Q: What does rev-vdW-DF2 give for a 2D sheet of ordered GeS0.25Se0.75 (Pmc2_1) (1L nanosheet)?
A: The enthalpy of formation is -0.16 eV atom⁻¹.

Task: estimate the MACE-MPA-0 (machine-learned potential) result for YSiGeTaO8 (I-4m2).
Answer: enthalpy of formation -2.81 eV atom⁻¹